Calculated properties

With MS-B86bl, we obtain for a neutral Au-on-Al antisite (AuAl) in intermetallic Au2Al (I4_1/amd) (30-atom cell, Au-rich) (remark: doubtful: it includes the strain energy of another functional's geometry) a formation energy of 0.1 eV.